MgSb2Te4 (space group R-3m); r²SCAN; energy of the cheapest swap of two unlike atoms: -0.04 eV